First-principles data

- trigonal CoCuSb₂(10-10) in P-3m1: DFT-r2SCAN work function 4.61 eV
- tetragonal Al₄Ru(100) in P-42₁c: DFT-r2SCAN work function 4.19 eV
- Co5Ir4 in I4/mmm, (301) surface: DFT-r2SCAN work function 5.22 eV
- hexagonal Fe₆Ge₆Zr(0001) in P6/mmm: DFT-r2SCAN work function 5.13 eV
- cubic Re₂TiV(211) in Fm-3m: DFT-r2SCAN work function 4.15 eV
- tetragonal IrLa₄(001) in I4₁/amd: DFT-PBEsol work function 2.64 eV
- cubic GaNiSn(100) in F-43m, no spin: DFT-r2SCAN work function 4.34 eV
- LuAg4 in I4/m, (231) surface: DFT-r2SCAN work function 4.08 eV
- orthorhombic As₄Hf₃Ni₄(121) in Immm, no spin: DFT-r2SCAN work function 4.30 eV
- Hf4N3 in C2/m, (001) surface: DFT-r2SCAN work function 3.48 eV
- hexagonal Al₃PdSc₃Si₂(20-21) in P-62m: r2SCAN+rVV10 work function 4.20 eV
- tetragonal CaGa₂Pt₄(101) in P4₂/mnm: DFT-PBEsol work function 3.88 eV
- PdAu6 in R-3m, (11-20) surface: DFT-PBEsol work function 5.27 eV
- orthorhombic CuSn₂Y₃(013) in Pnma: r2SCAN+rVV10 work function 3.85 eV
- hexagonal AgPr₅Sn₃(10-10) in P6₃/mcm: r2SCAN+rVV10 work function 3.88 eV
- Ag8GaAl2 in C2/m, (31-1) surface: DFT-r2SCAN work function 4.35 eV
- orthorhombic Ga₂Mo(131) in Cmcm: DFT-r2SCAN work function 4.42 eV
- KTa2Te4 in C2/m, (20-1) surface: DFT-r2SCAN work function 4.98 eV
- tetragonal ditantalum nitride(111) in P4₂/mnm: DFT-r2SCAN work function 4.29 eV
- Ti5N2 in C2/c, (100) surface: DFT-r2SCAN work function 3.89 eV
- tetragonal Ca₄In₂O(103) in I4₁/amd: r2SCAN+rVV10 work function 3.05 eV
- tetragonal GeHf₂(332) in I4/mcm: r2SCAN+rVV10 work function 4.19 eV
- LaPt3Ga2 in P6/mmm, (21-32) surface: DFT-r2SCAN work function 3.95 eV
- tetragonal LaSSb(001) in P4/nmm: r2SCAN+rVV10 work function 4.39 eV
- BaTaS3 in P63/mmc, (10-10) surface: DFT-PBEsol work function 3.13 eV
- orthorhombic Mo₂Nb₃Ru(132) in Cmmm: DFT-r2SCAN work function 4.47 eV
- tetragonal B₂Nb₂Os(101) in P4/mnc: DFT-r2SCAN work function 4.46 eV
- Ti8Si in C2/m, (31-1) surface: DFT-PBEsol work function 3.53 eV
- rhombohedral BaCu₄P₂(10-14) in R-3m: DFT-r2SCAN work function 3.33 eV
- tetragonal ordered Ta₀.₆₂₅Nb₀.₃₇₅(103) in P4/mmm: DFT-r2SCAN work function 4.42 eV
- hexagonal Ho₅Tl₄(11-22) in P6₃/mcm: DFT-PBEsol work function 3.67 eV
- hexagonal Hf₅Sb₃Zn(11-20) in P6₃/mcm: DFT-r2SCAN work function 3.76 eV